At the WC level, a neutral cobalt vacancy in tetragonal Co2WSi3 [P-4m2] (24-atom cell, from the pure elements) (remark: doubtful: it includes the strain energy of another functional's geometry) shows an E_f of 3.6 eV.

According to r2SCAN+D3(BJ), a neutral In-on-Ga antisite in In3GaP2Sb2 [R3m] (32-atom cell, from the pure elements) has an E_f of 0.3 eV.

According to r2SCAN, a neutral oxygen vacancy (site 2 of 5) in triclinic Li2UMo2O10 [P-1] (30-atom cell, from the pure elements) has an E_f of 5.0 eV.

At the TM level, a neutral hafnium-on-titanium antisite in tetragonal Hf2TiInN [P4/mmm] (30-atom cell, from the pure elements) shows an E_f of 0.5 eV.

At the r2SCAN level, a neutral oxygen vacancy (3-fold site) in monoclinic NaBiHf2O6 [C2/m] (30-atom cell, from the pure elements) (remark: doubtful) shows an E_f of 4.4 eV.

At the PBEsol level, a neutral germanium-on-arsenic antisite in monoclinic La4GeAsS2 [P2/m] (32-atom cell, from the pure elements) shows an E_f of 1.7 eV.

According to PBEsol, neutral interstitial arsenic in triclinic In4Ga2PAs5 [P1] (36-atom cell, from the pure elements) has an E_f of 2.4 eV.

According to GAM, a neutral titanium-on-silver antisite (4-fold site) in rhombohedral Ti3Ag3S8 [R-3m] (28-atom cell, from the pure elements) (remark: doubtful: it includes the strain energy of another functional's geometry) has an E_f of -2.3 eV.